DFT results

At the r2SCAN+rVV10 level, ordered Cd0.5Zn0.5Se in P-4m2 shows a V/N of 25 Å³ per atom.